Within r2SCAN+D3(BJ)-ATM, trigonal ZrTaNb2N4(11-20) surface in P3m1 (film thickness 4.5 Å) is found to have a work function φ of 3.96 eV.
Within DFT (PBEsol), lacunar spinel Mo4GaS8(001) surface in F-43m (film thickness 4.8 Å) is found to have a work function φ of 4.79 eV.
monoclinic ordered W0.5Mo0.5Si2(100) surface in C2/m (film thickness 7.8 Å) was studied in DFT (PBE), where its work function φ equals 4.45 eV.
A 2D sheet of orthorhombic TiMoSe4 in Pmma (2-layer slab) was studied in PBE+D3(BJ), where its work function φ equals 5.55 eV.
L12 Fe3Ni(111) surface (film thickness 8.1 Å) was studied in revPBE, where its work function φ equals 4.64 eV.
orthorhombic CoNi2Si6(001) surface in Immm (film thickness 17.1 Å) was studied in DFT (PBE), where its work function φ equals 4.75 eV.
Within DFT (PBE), hexagonal Cs2GeCS(11-20) surface in P-6m2 (film thickness 7.1 Å) is found to have a work function φ of 3.57 eV.
Within DFT (PBE), monoclinic Ru2Rh(001) surface in C2/c (film thickness 10.6 Å) is found to have a work function φ of 5.23 eV.
The (010) surface of Ni2GeSi in P21/m (6.7 Å film) was studied in PW91, where its work function φ equals 4.74 eV.
orthorhombic ordered PdGe0.5Si0.5(100) surface in Pmn21 (film thickness 5.2 Å) was studied in r2SCAN meta-GGA, where its work function φ equals 4.59 eV.
Within DFT-LDA, rhombohedral HfTiC(11-20) surface in R3m (film thickness 6.3 Å) is found to have a work function φ of 2.96 eV.
The (101) surface of Ni2B in I4/mcm (8.1 Å film) was studied in DFT (PBEsol), where its work function φ equals 4.96 eV.
The (010) surface of FeB-type TiSi in Pnma (7.3 Å film) was studied in DFT (PBEsol), where its work function φ equals 4.01 eV.
orthorhombic NaSn2(100) surface in Fmmm (film thickness 4.7 Å) was studied in DFT (PBEsol), where its work function φ equals 3.66 eV.
orthorhombic AlSb(110) surface in Cmcm (film thickness 16.7 Å) was studied in DFT (PBEsol), where its work function φ equals 4.69 eV. Measurements on AlSb (phase not stated) find a work function of 4.86 eV (single crystal, (110) face, n-type).
Within PBE+D3(BJ), a 2D sheet of monoclinic ordered Ta0.5Nb0.5OS in Cm (2-layer slab) is found to have a work function φ of 6.08 eV.
trigonal MnFeTe2(11-20) surface in P-3m1 (film thickness 6.2 Å) was studied in DFT (PBE), where its work function φ equals 4.45 eV.
orthorhombic HfNiSi2(100) surface in Pmn21 (film thickness 7.7 Å) was studied in DFT (PBE), where its work function φ equals 4.12 eV.
Within DFT (PBEsol), a substitutional arsenic impurity at the selenium site in a sheet of SnSSe (doped with 14.3% arsenic) (remark: doubtful) is found to have a work function φ of 5.84 eV.
A 2D sheet of monoclinic HfTeS2 in P21/m (2-layer slab) was studied in RPBE, where its work function φ equals 4.49 eV.
Within DFT (PBEsol), 2H-CaGe2(10-10) surface (film thickness 6.9 Å) is found to have a work function φ of 4.41 eV.
monoclinic RuPdGeSi(100) surface in P21 (film thickness 14.4 Å) was studied in r2SCAN meta-GGA, where its work function φ equals 4.41 eV.
A thin film exposing the (111) face of LiZn (~14 Å thick) was studied in DFT (PBE), where its work function φ equals 2.93 eV.
Within DFT (PBE), the (10-10) surface of hcp Ag in P63/mmc (4.9 Å film) is found to have a work function φ of 4.31 eV. In experiments on Ag (Fm-3m), the work function is 4.26 eV (pure bulk).